- ruthenium iridium oxide RuIrO4 (Cmmm), point defect N_{O} (next to 2 Ir and 1 Ru), 1 in 16: mBEEF density of states within about 0.4 eV of the Fermi energy 0.432 states/eV per atom
- Pt4SSe5Te2 (P1), point defect Se_{i}×, 24-atom cell: HISS density of states within about 0.4 eV of the Fermi energy 0.151 states/eV per atom
- calcium iridium rhodium oxide Ca2IrRhO6 (C2/m): vdW-DF-C09 density of states within about 0.4 eV of the Fermi energy 0.555 states/eV per atom, maximum atom-resolved spin moment 0.002 μ_B
- Cr3Ni (Pm-3n), Zn substituting for Ni, 1 in 8: HSE (remark: doubtful: the cells may differ in a second way, such as a distortion that only some of them made, so their differences needn't come from the stated change) density of states within about 0.4 eV of the Fermi energy 0.825 states/eV per atom